{"compound": "a-InGaZnO4", "system": "H atom (neighbours Zn at 1.87 Å (which has 3 O), In at 1.87 Å (4 O); nearest O at 2.81 and 2.85 Å) at an O vacancy holding one H (charge +1; as H on metal; the missing O was bonded to 2 In and 2 Zn; nearest metals Zn at 1.9 Å, In at 2.0 Å, In at 2.4 Å, Zn at 2.5 Å and Zn at 3.8 Å)", "method": "HSE06 on r2SCAN geometries", "remark": "such values missed their lab check, which had only other elements; a learned potential made the glass", "²H quadrupolar coupling constant (C_Q) [MHz]": 0.061, "EFG asymmetry parameter η": 0.08}
{"compound": "slab model of the monoclinic Hf0.5Zr0.5O2 (-101) surface (P21/c, free-standing, 8 cation layers)", "system": "Hf and Zr in alternate planes, with 1 × (O added as a peroxide) on each face per 35 Å² cell", "method": "HSE06 on r2SCAN+rVV10 geometries", "remark": "not checked against measurements; the k-mesh can miss a band edge", "bulk-referenced EA on the higher-vacuum-level side of the slab [eV]": 3.74, "electron affinity (EA) based on the bulk conduction band edge, on the side where the vacuum level is lower [eV]": 2.48}